DFT results

GGA-PBEsol gives the (100) surface of MgCdZnTe3 (space group Imm2) (8.9 Å film) an ionization potential (IP) of 5.41 eV. GGA-PBEsol predicts that a (11-20) slab of CsLaTe2 (space group R-3m) (d_slab = 11.7 Å) has an ionization potential (IP) of 4.10 eV. r2SCAN+D4 predicts that a (100) slab of Al2AsInP2 (space group I-4m2) (d_slab = 8.0 Å) has an ionization potential (IP) of 5.62 eV. GGA-PBEsol gives a neutral Te-on-Ga antisite (next to 1 In, 1 Se and 2 Te) in a sheet of In6Ga2TeSe7 (32-atom cell) an ionization potential (IP) of 5.19 eV.